DFT results

[r2SCAN ΔSCF on r2SCAN+rVV10 geometries] bare GaAs(110), Sn atom (bonded to 3 N, and to As of the surface) of intact adsorbed Sn(NMe2)4, coverage 0.74 per nm² (remark: not checked against measurements; partly dissociated, with a bond stretched by over 18%): Sn 3d5/2 core-level binding-energy shift relative to Sn with 4 N neighbours in gaseous TDMASn = -0.45 eV, initial-state part of the Sn 3d5/2 shift (relative to Sn bonded to 4 N in gaseous Sn(NMe2)4) = 1.41 eV, final-state (screening) part of the Sn 3d5/2 shift (relative to Sn bonded to 4 N in gaseous Sn(NMe2)4) = -1.86 eV
[PBEsol ΔSCF on r2SCAN+rVV10 geometries] hydroxylated rutile SnO2(110) with 4.7 terminal and 4.7 bridging OH per nm², Sn atom (in C4H12N2Sn; bonded to 2 N, and to 2 O of the surface) of the adsorbed product of the step O-H* + O-Sn(NMe2)3* → (O)2Sn(NMe2)2* + HNMe2 (earlier: Sn(NMe2)4 binds at O-H and loses NMe2 as HNMe2), adsorption density 0.78 nm⁻² (remark: its lab check passed, but had no case like this; the product may have lower forms): ΔBE(Sn 3d5/2) vs. the substrate peak = 0.22 eV